Simulation summary

ordered In0.2Al0.8P0.5Sb0.2As0.3 in Cm, no. 8 | revPBE (remark: doubtful: it includes the strain energy of another functional's geometry) | alloy formation enthalpy from the Cm parent compounds In2Al8P5Sb5 and In2Al8P5As5: 7.803 meV/atom